Within r²SCAN, ScIr2Ga3 (No. 63) is found to have a shortest Ir–Ga bond length of 2.50 angstrom and a shortest Sc–Ir bond length of 2.88 angstrom.

SrBOF3 (No. 14) was studied in HSE06, where its calculated E_gap equals 8.90 eV.